DFT results

PBEsol predicts that KHg4Bi2As (P4/mmm) has an average volume per atom of 29.4 Å³/atom.